DFT results

ordered Sb₂Se₁.₅Te₁.₅ (C2/m) by MACE-MPA-0 (machine-learned potential) => Hill shear modulus 9.96 GPa, E_VRH 24.45 GPa
ScInGe2O7 (C2) by MACE-MPA-0 (machine-learned potential) => Hill shear modulus 50.06 GPa, E_VRH 133.6 GPa, highest Γ-point phonon frequency of the simulation cell 901.3 1/cm
Sn2Ge2TeSe3 (Cm) by PET-OMat-S (machine-learned potential) => Hill shear modulus 14.46 GPa, E_VRH 37.31 GPa, highest Γ-point phonon frequency of the simulation cell 175.0 1/cm, mixing enthalpy with respect to Pm SnGeTe₂ and Pm SnGeSe₂ -2.984 meV atom⁻¹, Hill-averaged Poisson ratio 0.290, longitudinal sound speed in the polycrystalline material 2.969 km s⁻¹
Ag3CuI4 (P-43m) by PET-MAD-S 1.6 (machine-learned potential) => Hill shear modulus 6.41 GPa, E_VRH 18.01 GPa, elastic stiffness c11 35.94 GPa, elastic stiffness c12 28.99 GPa, elastic stiffness c44 9.66 GPa, highest Γ-point phonon frequency of the simulation cell 133.5 1/cm
Al₂B₂N₃P (Cm) by PET-MAD-S 1.6 (machine-learned potential) => Hill shear modulus 65.98 GPa, E_VRH 173.0 GPa, Hill-averaged Poisson ratio 0.311, longitudinal sound speed in the polycrystalline material 9.312 km s⁻¹, aggregate shear-wave velocity VS 4.877 km s⁻¹, ΘD (elastic) 727.7 K
Ga3Al4P2As5 (Cm) by PBEsol => Hill shear modulus 42.99 GPa, E_VRH 108.3 GPa, Hill-averaged Poisson ratio 0.260, Vickers hardness predicted by an empirical model 6.492 GPa
ordered Si₀.₈₇₅Ge₀.₁₂₅ (P-43m) by GFN1-xTB (tight binding) => Hill shear modulus 44.88 GPa, E_VRH 113.9 GPa, mixing energy relative to Si and Ge in the Fd-3m structure -53.80 meV atom⁻¹, Hill-averaged Poisson ratio 0.269, Vickers hardness predicted by an empirical model 6.777 GPa, longitudinal sound speed in the polycrystalline material 7.522 km s⁻¹
InGa4Al3Sb4As4 (Pm) by PET-OMat-S (machine-learned potential) => Hill shear modulus 30.42 GPa, E_VRH 76.06 GPa, highest Γ-point phonon frequency of the simulation cell 325.9 1/cm, mixing enthalpy with respect to Pm InGa₄Al₃As₈ and Pm InGa₄Al₃Sb₈ 25.59 meV atom⁻¹
PbGe₅ (C2/m) by PET-OMat-S (machine-learned potential) => Hill shear modulus 26.43 GPa, E_VRH 66.64 GPa
Mg₆CdHgF₁₆ (C2/m) by SevenNet-l3i5 (machine-learned potential) => Hill shear modulus 35.35 GPa, E_VRH 92.45 GPa, highest Γ-point phonon frequency of the simulation cell 516.5 1/cm, mixing enthalpy with respect to P2/m Mg₃CdF₈ and P2/m Mg₃HgF₈ 0.511 meV atom⁻¹, Hill-averaged Poisson ratio 0.308, longitudinal sound speed in the polycrystalline material 5.513 km s⁻¹
Sr3CaAl6O13 (R3m) by rigid-ion Morse (force field) => Hill shear modulus 22.42 GPa, E_VRH 61.48 GPa, highest Γ-point phonon frequency of the simulation cell 853.5 1/cm, mixing enthalpy with respect to I-43m Ca₄Al₆O₁₃ and I-43m Sr₄Al₆O₁₃ 2.227 meV atom⁻¹
zinc-blende Si₀.₅Ge₀.₅ (F-43m) by PBEsol => Hill shear modulus 56.30 GPa, E_VRH 137.3 GPa, Hill-averaged Poisson ratio 0.219, longitudinal sound speed in the polycrystalline material 6.340 km s⁻¹, aggregate shear-wave velocity VS 3.801 km s⁻¹, ΘD (elastic) 450.5 K
ordered Na₀.₅Li₀.₅S (C2/m) by PET-OMat-S (machine-learned potential) => Hill shear modulus 16.35 GPa, E_VRH 40.50 GPa, Hill-averaged Poisson ratio 0.239, longitudinal sound speed in the polycrystalline material 4.844 km s⁻¹, aggregate shear-wave velocity VS 2.838 km s⁻¹, ΘD (elastic) 349.6 K
MnFe₂Ni₂ (I4mm) by MACE-MPA-0 (machine-learned potential) => Hill shear modulus 74.18 GPa, E_VRH 186.8 GPa, elastic stiffness c11 277.8 GPa, elastic stiffness c12 34.37 GPa, elastic stiffness c13 88.06 GPa, elastic stiffness c33 190.4 GPa
ThP₂ (Pnma) by PET-OMat-S (machine-learned potential) => Hill shear modulus 62.24 GPa, E_VRH 154.1 GPa, Hill-averaged Poisson ratio 0.238, longitudinal sound speed in the polycrystalline material 4.915 km s⁻¹, aggregate shear-wave velocity VS 2.882 km s⁻¹, ΘD (elastic) 340.9 K
Sc₂GeSiO₇ (Cm) by SevenNet-l3i5 (machine-learned potential) => Hill shear modulus 59.59 GPa, E_VRH 157.5 GPa, Hill-averaged Poisson ratio 0.322, longitudinal sound speed in the polycrystalline material 7.819 km s⁻¹, aggregate shear-wave velocity VS 4.010 km s⁻¹, ΘD (elastic) 578.8 K
Pd4Te3SeS4 (P1) by PET-OMAD-S+D3(BJ) (machine-learned potential) (remark: doubtful: it relaxed to a cell whose proportions differ from the given one's by over 8%) => Hill shear modulus 23.40 GPa, E_VRH 61.89 GPa, highest Γ-point phonon frequency of the simulation cell 373.8 1/cm, Hill-averaged Poisson ratio 0.322, longitudinal sound speed in the polycrystalline material 3.608 km s⁻¹, aggregate shear-wave velocity VS 1.848 km s⁻¹
ZrSiC₂ (R3m) by SevenNet-l3i5 (machine-learned potential) => Hill shear modulus 50.90 GPa, E_VRH 137.3 GPa, elastic stiffness c11 259.9 GPa, elastic stiffness c12 109.2 GPa, elastic stiffness c13 87.50 GPa, elastic stiffness c33 268.9 GPa
Nb₂Mo₃ (C2/m) by MACE-MPA-0 (machine-learned potential) => Hill shear modulus 84.06 GPa, E_VRH 228.4 GPa, Hill-averaged Poisson ratio 0.358, longitudinal sound speed in the polycrystalline material 6.338 km s⁻¹, aggregate shear-wave velocity VS 2.977 km s⁻¹, ΘD (elastic) 391.2 K; vs experiment: Nb0.4Mo0.6 (alloy, bcc, Im-3m): Debye temperature 429 K (calorimetric)
ordered InAs₀.₂Sb₀.₈ (I-4m2) by PET-MAD-S 1.6 (machine-learned potential) => Hill shear modulus 22.21 GPa, E_VRH 57.36 GPa, elastic stiffness c11 80.83 GPa, elastic stiffness c12 20.52 GPa, elastic stiffness c13 36.35 GPa, elastic stiffness c33 64.49 GPa
Co2CrFe3O8 (R-3m) by SevenNet-0 (machine-learned potential) (remark: not the ground state) => Hill shear modulus 47.15 GPa, E_VRH 125.7 GPa, highest Γ-point phonon frequency of the simulation cell 626.7 1/cm, mixing enthalpy with respect to Fd-3m CoFe₂O₄ and Fd-3m CoCr₂O₄ 6.898 meV atom⁻¹, Hill-averaged Poisson ratio 0.333, longitudinal sound speed in the polycrystalline material 6.160 km s⁻¹
Ta₂NbSi₆ (C222) by PET-OMat-S (machine-learned potential) => Hill shear modulus 129.0 GPa, E_VRH 311.9 GPa, highest Γ-point phonon frequency of the simulation cell 395.0 1/cm, mixing enthalpy with respect to P6222 TaSi₂ and P6222 NbSi₂ -2.955 meV atom⁻¹
Mn2CoIrSi2 (Pmc21) by PET-OMat-S (machine-learned potential) => Hill shear modulus 73.14 GPa, E_VRH 189.4 GPa, highest Γ-point phonon frequency of the simulation cell 422.1 1/cm, mixing enthalpy with respect to Pnma MnCoSi and Pnma MnIrSi 11.23 meV atom⁻¹, Hill-averaged Poisson ratio 0.295, longitudinal sound speed in the polycrystalline material 5.314 km s⁻¹
In₃Al₂As₂Sb₃ (R3m) by PET-MAD-S 1.6 (machine-learned potential) => Hill shear modulus 24.74 GPa, E_VRH 63.81 GPa, elastic stiffness c11 85.75 GPa, elastic stiffness c12 33.13 GPa, elastic stiffness c13 29.16 GPa, elastic stiffness c33 100.5 GPa